compound  space group  system  method  remark  result  observed
O5 Ti1 W1  Pmn2_1  biaxially strained by +1% in the (001) plane  MACE-MPA-0 (machine-learned potential)  -  energy relative to the unstrained cell 2.286 meV/atom; mean in-plane stress, positive in tension 2.563 GPa  -
ordered MgPbS0.5Se0.5Te  P4mm  -  rev-vdW-DF2  -  density 6.168 g/cm³; mean distance to the nearest neighbour 2.843 Å; lattice constant a 4.310 Å; lattice constant c 12.02 Å; mean distance from the Pb site to its first shell of neighbours 3.000 Å  -
Ge1 O8 Si2 Zr1  P3m1  in the TiGeSi2O8 lattice  HSE  -  computed smallest direct gap 5.968 eV  -
ordered Sc0.6In0.2Ga0.2N  I4mm  uniaxial strain ∥ [001]: +1%  GGA-PBEsol  -  energy relative to the unstrained cell 0.816 meV/atom; uniaxial stress, positive in tension 2.532 GPa  -
EuTiO3  Pm-3m  +0.5% biaxial strain in the (001) plane  GGA-PBEsol  -  largest spin moment on one atom 6.493 μB; energy relative to the unstrained cell 0.602 meV/atom; mean in-plane stress, positive in tension 1.990 GPa  -
ordered WS0.5Se1.5  P-3m1  -  PBE+D3(BJ)  -  volume 19.2 Å³/atom  -
Fe3 Mn1  P4/mmm  -  MACE-MPA-0 (machine-learned potential)  without LO-TO splitting  highest zone-center phonon 200 cm-1  -
Mo1 Re1 S3 Se1  Pm  biaxially strained by +1% in the (001) plane  r²SCAN  -  computed band gap 0.00 eV  -
magnesium carbonate  Pnma  -  GGA-PBE  -  density 2.805 g/cm³; mean distance to the nearest neighbour 1.456 Å; lattice constant a 5.948 Å; lattice constant b 7.654 Å; lattice constant c 4.385 Å; mean distance from the Mg site to its 6 nearest neighbours 2.135 Å  MgCO3 (magnesite, R-3c): density = 3 g/cm³ (specific gravity)
B1 Ga1 Sb2  R3m  -  LDA  -  density of states within about 0.2 eV of the Fermi level 0.051 states/eV per atom  -
Cd1 P1 Se3  R-3  biaxially strained by -1% in the (0001) plane  r²SCAN+D3(BJ)  -  strain normal to the (0001) plane 0.669 %  -
ordered Sn0.25Si0.75  R3m  uniaxial strain ∥ [11-20]: +1%  GGA-PBEsol  without LO-TO splitting  highest zone-center phonon 463 cm-1  -